DFT results

## grain boundary self-diffusion along the (11-23)[1-100] symmetric tilt boundary in hcp Ru
DFT (PBEsol) results
remark: the same calculation in r2SCAN missed its lab check
Em of the Ru vacancy along [1-100]: 1.06 eV
Em of the Ru vacancy along [11-2-2]: 1.13 eV
Em(Ru_i) along [1-100], self-interstitial: 0.72 eV
Em(Ru_i) along [11-2-2], self-interstitial: 0.72 eV